DFT results

interstitial H in a stack of monoclinic HfO2(010) between TiN(001) electrodes with 3.7 extra O per nm², 2.7 Å inside the electrode from interface 1, 9.4×10¹³ per cm²; DFT (PBEsol) (remark: one site in one model; its own relaxation would lower it; not checked against measurements); formation energy at the electrode's Fermi level (against H2 molecules): 1.96 eV